amorphous ZrF4 model, reaction Zr* + 4 F* + 3 SiI4(g) → Zr vacancy + ZrFI3(g) + 3 SiFI3(g) at a top Zr atom (originally bonded to 6 F), simulation cell with a 1.39 nm² cross-section parallel to the surface by HSE06-D3(BJ)//r2SCAN+rVV10 (remark: r2SCAN+rVV10 missed its lab check on which materials etch; one site of one small amorphous model) -> overall reaction energy per atom removed 2.23 eV
α-Al2O3(0001) slab with a fluorinated surface holding 10.2 F per nm², reaction Al* + 3 F* + 2 PEt3(g) → Al vacancy + AlF3(PEt3)2(g) at a top Al atom (originally bonded to 3 F and 3 O), rebuilt surface structure, A_cell = 1.37 nm² by r2SCAN+rVV10 (remark: not checked against measurements; the surface has many rebuilt forms, and lower ones may exist) -> overall reaction energy per atom removed 2.33 eV
(10-14) facet of CoCl2, reaction Co* + 2 Cl* + 2 N2H4(g) → Co vacancy + CoCl2(N2H4)2(g) at a top Co atom (originally bonded to 5 Cl), simulation cell with a 1.49 nm² cross-section parallel to the surface by rev-vdW-DF2//r2SCAN+rVV10 (remark: not checked against measurements; another spin state is close in energy; its electronic state is in doubt) -> overall reaction energy per atom removed -0.22 eV
fluorinated bixbyite Y2O3(111), with 3.1 F per nm², reaction Y* + 3 F* + 2 SiI4(g) → Y vacancy + YFI2(g) + 2 SiFI3(g) at a top Y atom (originally bonded to 3 O and 3 F), 1.94 nm² cell by RPBE//r2SCAN+rVV10 (remark: r2SCAN+rVV10 missed its lab check on which materials etch) -> overall reaction energy per atom removed 5.38 eV
periodic bulk crystal of MnCl2 (R-3m), etch reaction MnCl2(s) + 2 NMe3(g) → MnCl2(NMe3)2(g) by ωB97M-V//r2SCAN+rVV10 (remark: only r2SCAN+rVV10 has a lab check's verdict) -> overall reaction energy per atom removed 0.05 eV
amorphous HfOF2 model, reaction Hf* + 4 F* + 3 Ga(NMe2)3(g) → Hf vacancy + HfF(NMe2)3(g) + 3 GaF(NMe2)2(g) at a top Hf atom (originally bonded to 6 F), simulation cell with a 1.39 nm² cross-section parallel to the surface by ωB97M-V//r2SCAN+rVV10 (remark: r2SCAN+rVV10 missed its lab check on which materials etch; one site of one small amorphous model) -> overall reaction energy per atom removed 4.40 eV
periodic bulk crystal of CuCl (F-43m), etch reaction CuCl(s) + CH3CN(g) → CuCl(CH3CN)(g) by RPBE//r2SCAN+rVV10 (remark: only r2SCAN+rVV10 has a lab check's verdict) -> overall reaction energy per atom removed -0.38 eV
(001) facet of SnF4, reaction Sn* + 4 F* + 3 H2O(g) → Sn vacancy + SnF(OH)3(g) + 3 HF(g) at a top Sn atom (originally bonded to 6 F), simulation cell with a 1.65 nm² cross-section parallel to the surface by rev-vdW-DF2//r2SCAN+rVV10 (remark: r2SCAN+rVV10 missed its lab check on which materials etch) -> overall reaction energy per atom removed 3.99 eV
fivefold site of ScF3(100), reaction Sc* + 3 F* + 3 CH3COOH(g) → Sc vacancy + Sc(CH3COO)3(g) + 3 HF(g) at a top Sc atom (originally bonded to 5 F), simulation cell with a 1.62 nm² cross-section parallel to the surface by r2SCAN+rVV10 (remark: this method missed its lab check on which materials etch; includes a rearrangement of the surface; the vacancy's form may be peculiar to r2SCAN+rVV10) -> overall reaction energy per atom removed 4.82 eV
(110) facet of NiF2, reaction Ni* + 2 F* + 2 H(Me2amd)(g) → Ni vacancy + Ni(Me2amd)2(g) + 2 HF(g) (Me2amd = N,N'-dimethylacetamidinate) at a top Ni atom (originally bonded to 5 F), simulation cell with a 1.20 nm² cross-section parallel to the surface by ωB97M-V//r2SCAN+rVV10 (remark: r2SCAN+rVV10 missed its lab check on which materials etch) -> overall reaction energy per atom removed 5.06 eV
β-PbF2(111) slab, reaction Pb* + 2 F* + SiH4(g) → Pb vacancy + PbHF(g) + SiH3F(g) at a top Pb atom (originally bonded to 7 F), simulation cell with a 1.35 nm² cross-section parallel to the surface by rev-vdW-DF2//r2SCAN+rVV10 (remark: r2SCAN+rVV10 missed its lab check on which materials etch; may include a rearrangement of the surface; the vacancy's form may be peculiar to r2SCAN+rVV10) -> overall reaction energy per atom removed 3.47 eV
α-AlF3 (11-20) surface, reaction Al* + 3 F* + TMEDA(g) → Al vacancy + AlF3(TMEDA)(g) (TMEDA = tetramethylethylenediamine) at a top Al atom (originally bonded to 5 F), simulation cell with a 1.39 nm² cross-section parallel to the surface by rev-vdW-DF2//r2SCAN+rVV10 (remark: not checked against measurements) -> overall reaction energy per atom removed 1.53 eV
periodic bulk crystal of ZnF2 (P42/mnm), etch reaction ZnF2(s) + 2 iPrOH(g) → Zn(OiPr)2(g) + 2 HF(g) by r2SCAN+rVV10 -> overall reaction energy per atom removed 3.45 eV
fluorinated m-HfO2(-111) with 18.3 F/nm², reaction Hf* + 4 F* + Hdmae(g) → Hf vacancy + HfF3(dmae)(g) + HF(g) (dmae = 2-dimethylaminoethoxide) at a top Hf atom (originally bonded to 6 F; already out on the surface, 6.3 Å from its lattice site), rebuilt surface structure, A_cell = 1.31 nm² by RPBE//r2SCAN+rVV10 (remark: r2SCAN+rVV10 missed its lab check on which materials etch; the surface has many rebuilt forms, and lower ones may exist; the surface is metastable, as it has a lower form) -> overall reaction energy per atom removed 1.04 eV
periodic bulk crystal of NiO (Fm-3m), etch reaction NiO(s) + 2 HCl(g) + CO(g) → NiCl2(CO)(g) + H2O(g) by r2SCAN+rVV10 (remark: another spin state is close in energy) -> overall reaction energy per atom removed 0.22 eV
(001) facet of CuCl2, reaction Cu* + 2 Cl* + 2 HNMe2(g) → Cu vacancy + Cu(NMe2)2(g) + 2 HCl(g) at a top Cu atom (originally bonded to 4 Cl), simulation cell with a 1.67 nm² cross-section parallel to the surface by RPBE//r2SCAN+rVV10 (remark: r2SCAN+rVV10 missed its lab check on which materials etch; a lower magnetic state may exist; its electronic state is in doubt) -> overall reaction energy per atom removed 2.36 eV